{"formula": "reaction Co(iPr-amd)2(g) → Co(s) + 2 CH3CN(g) + 5 C2H4(g) + 2 HCN(g) + 3 H2(g)", "case": "iPr-amd: N,N'-diisopropylacetamidinate", "xc": "ωB97M(2) with measured sublimation enthalpies", "remark": "the same calculation in ωB97M-V missed its lab check", "enthalpy of reaction at 298 K [eV]": 8.74}
{"formula": "fluorinated (001)-oriented m-HfO2 slab with 7.6 bridge-bonded F atoms per nm²", "case": "F atom (in C5HF6O2; bonded to C; F-C 1.32 Å; one of 2 alike) of reacted hexafluoroacetylacetone (enol) (split into C5HF6O2 (on Hf) and H (on O)), adsorbed at an areal density of 0.95/nm²", "xc": "r2SCAN ΔSCF on r2SCAN+rVV10 geometries", "remark": "its lab check passed, but had no case like this; one of several forms of this termination; the surface is metastable, as it has a lower form; other products may be lower", "F 1s binding energy (referenced to the vacuum level of the adsorbate-free surface, calibrated to one measured line) [eV]": 694.18}
{"formula": "amorphous Ga-Zn oxide (Ga:Zn = 1:5)", "case": "O atom (of those within 4 Å) whose 1s level changes most at an O vacancy (charge +2)", "xc": "LAK with a full core hole on r2SCAN geometries", "remark": "such values missed their lab check; a learned potential made the glass; some sites include a lasting rearrangement of the glass", "first-moment (centroid) shift ΔE of the O K-edge absorption versus the same atom in the defect-free host, mean for 29 sites [eV]": 0.01, "ΔE_centroid (O K-edge XAS, same atom with defect minus without, min over 29 sites) [eV]": -0.30, "maximum signed shift among 29 sites of the O K-edge NEXAFS centroid from that of the same atom in the defect-free cell [eV]": 0.47, "O K-edge XAS centroid shift std. dev. (1σ, 29 sites) [eV]": 0.20, "change in centroid energy of an atom's O K-edge absorption on introducing the defect, averaged over the 5 sites with a first coordination shell of 1 Ga and 2 Zn [eV]": 0.11, "change in centroid energy of an atom's O K-edge absorption on introducing the defect, averaged over the 12 sites with a first coordination shell of 1 Ga and 3 Zn [eV]": 0.01}
{"formula": "amorphous In-Ga-Zn oxide (In:Ga:Zn = 3:2:1)", "case": "In atom (bonded to 5 O; 3.95 Å from the defect) at an O vacancy holding one H (charge -1; as H on metal; the missing O was bonded to 2 In, 1 Ga and 1 Zn; nearest metals Ga at 2.1 Å, In at 2.1 Å, Zn at 2.5 Å, In at 2.5 Å and In at 3.6 Å)", "xc": "r²SCAN", "remark": "not checked against measurements; a learned potential made the glass; metals trap two of the electrons, and in HSE06 such forms are almost never as stable as charge +1; includes a lasting rearrangement of the glass; without the cell's charged background, about 0.2 eV higher per unit of positive charge; with the core hole its sign may differ", "In 1s XPS binding energy shift (initial-state approximation) referenced to the mean of all In sites in the defect-free film [eV]": 0.17, "initial-state ΔBE(In 1s) vs. the same atom without the defect [eV]": 0.00}
{"formula": "clean Ta(110) surface", "case": "C atom (in C3H9Si; bonded to 3 H and Si) of the adsorbed product of the step SiHMe3 → SiMe3* + H*, adsorbed at an areal density of 0.81/nm²", "xc": "r2SCAN ΔSCF on r2SCAN+rVV10 geometries", "remark": "its lab check passed, but had no case like this; the product may have lower forms", "C 1s BE (vs. EF, one-point calibration to experiment) [eV]": 283.82}
{"formula": "low quartz (silica)", "case": "complex formed by a substitutional C impurity at the O site and Cu at an interstitial site (C_O–Cu_i), spin magnetic moments of 2 and 1 μB in charge states +1 and 0, respectively", "xc": "DD-r2SCAN", "remark": "the spin is unsure; such values missed their lab check", "vertical emission energy for recombination of a conduction band electron with the defect in charge state +1 [eV]": 4.11, "vertical optical ionization energy, electron to the conduction band, initial charge state 0 [eV]": 6.68, "classical (Franck-Condon) emission energy for radiative hole capture at charge 0 [eV]": 3.90, "vertical hole photoionization energy of the defect in charge state +1 [eV]": 6.47}
{"formula": "substrate-free Hf0.5Zr0.5O2 film 8 cation layers thick, cut parallel to the (011) plane of the monoclinic P21/c crystal", "case": "alternating Hf and Zr planes, 3 O adsorbed as peroxide on each surface per 38 Å² cell", "xc": "r2SCAN+rVV10", "remark": "not checked against measurements", "mean bond length of oxygen with 3 cation neighbours on the face of higher vacuum level E_vac [Å]": 2.09, "Bader charge averaged over O atoms bound to 3 cations on the face of higher vacuum level [e]": -1.30, "mean bond length of peroxide O bound to 1 cation (at the face with the higher vacuum level) [Å]": 2.05, "mean Bader charge of peroxide O bound to 1 cation (at the face with the higher vacuum level) [e]": -0.52, "mean bond length of peroxide O bound to 2 cations (at the face with the higher vacuum level) [Å]": 2.16, "mean Bader charge of peroxide O bound to 2 cations (at the face with the higher vacuum level) [e]": -0.62}
{"formula": "bare GaN(10-10)", "case": "surface Ga atom (bonded to 3 N, and to O of the adsorbate; level with the adsorbate-free surface's top heavy atom) beside intact adsorbed O3, coverage 1.01 per nm²", "xc": "HSE06 ΔSCF on r2SCAN+rVV10 geometries", "remark": "its lab check passed, but had no case like this; its calibration, in a metal, may not carry over; at best metastable, as a reacted form is lower", "Ga 2p3/2 binding energy (referenced to the vacuum level of the adsorbate-free surface, calibrated to one measured line) [eV]": 1122.02}
{"formula": "tetragonal MgZnSe2", "sg": "P-4m2", "case": "substitutional Cu impurity at the Mg site (CuMg), atomically ordered alloy", "xc": "r2SCAN+rVV10 with HSE06 band edges", "remark": "such peaks were too low in GaN; this method missed its lab check on levels", "emission peak energy for radiative electron capture in charge state 0 [eV]": 1.49}
{"formula": "AlN (aluminum nitride)", "case": "substitutional Pd impurity at the Al site (PdAl), charge -1, spin 1, about Cs symmetry, nucleus: Al with 4 N at 1.84 to 1.90 Å, 3.17 Å from the atom with the most spin, mean of 2 alike", "xc": "r2SCAN on HSE06 geometries", "remark": "the isotropic part lacks core polarization", "isotropic ²⁷Al HFCC [MHz]": -5.60, "²⁷Al anisotropic hyperfine constant b (A∥ = a + 2b) [MHz]": 0.35}
{"formula": "CH3CH2OH* → CH3CHOH* + H* on Ir(111) with 2.5 Me-amd per nm²", "case": "1.61 nm² cell, Me-amd: N,N'-dimethylacetamidinate", "xc": "RPBE//rev-vdW-DF2", "remark": "it binds differently on the clean surface; the clean surface's cell may differ in width", "transition-state energy relative to that on the clean surface, both referenced to the gas phase [eV]": 0.62}
{"formula": "In-Ga-O in the amorphous phase (In:Ga at. ratio 2:1)", "case": "O atom (bonded to 2 In and 1 Ga; 3.92 Å from the defect) at an O vacancy holding one H (charge +1; as H on metal; the missing O was bonded to 4 In; nearest metals In at 2.1 Å, In at 2.1 Å, In at 2.4 Å, In at 2.5 Å and Ga at 3.4 Å)", "xc": "r²SCAN", "remark": "such values missed their lab check; a learned potential made the glass", "¹⁷O quadrupole coupling C_Q (eQV_zz/h) [MHz]": 5.42, "quadrupole asymmetry parameter η": 0.05}
{"formula": "interstitial oxygen near the interface between amorphous HfO2 and the underlying amorphous InGaZnO4", "case": "depth 1.1 Å in a-InGaZnO4 from interface 1, q = +2: 1 Hf, 1 O and 1 Zn neighbours, q = -2: 2 In and 1 Zn neighbours", "xc": "TASK", "remark": "one site in one model; a metastable level in HSE06; the glass itself may hold the carrier; includes a wider rearrangement of the stack; the defect moves or rebonds away from this site; not converged with the cell's size; the same calculation in HSE06 missed its lab check", "(+2/+1) charge transition level above the VBM of amorphous InGaZnO4 [eV]": 0.22, "(+2/0) charge transition level above the VBM of amorphous InGaZnO4 [eV]": 0.13, "(0/-1) charge transition level above the VBM of amorphous InGaZnO4 [eV]": 0.57}
{"formula": "fluorinated α-Al2O3(0001) with 10.2 F/nm²", "case": "reaction Al* + F* + CH3COOH(g) → Al(CH3COO)* + HF(g) at a top Al atom (originally bonded to 3 F and 3 O), rebuilt surface structure, A_cell = 1.37 nm²", "xc": "RPBE//r2SCAN+rVV10", "remark": "not checked against measurements; the surface has many rebuilt forms, and lower ones may exist", "reaction energy ΔE for taking up the ligand [eV]": -0.87}
{"formula": "gas-phase dissociative ionization e⁻ + Y(OH)(OiPr)2 → Y(OiPr)2⁺ + OH + 2 e⁻", "xc": "PBE0-D3(BJ)//ωB97X-D3(BJ)", "remark": "not checked against measurements", "thermodynamic threshold energy at 0 K [eV]": 10.37}
{"formula": "amorphous multicomponent oxide with In, Ga and Zn cations in a mole ratio of 1:3:2", "case": "Zn atom (bonded to 4 O and 1 H; to 5 O without the defect; 2.11 Å from the defect) at an O vacancy with one H 2.5 Å away (charge -1; as H on metal; the missing O was bonded to 2 In, 1 Ga and 1 Zn; the metals nearest to the vacant site are In at 1.8 Å, In at 1.9 Å, Ga at 2.3 Å, Zn at 2.5 Å and Zn at 3.7 Å)", "xc": "r²SCAN", "remark": "such values missed their lab check; a learned potential made the glass; metals trap two of the electrons, and in HSE06 such forms are almost never as stable as charge +1", "electric quadrupole interaction constant C_Q(⁶⁷Zn) [MHz]": 11.7, "quadrupole asymmetry parameter η": 0.81}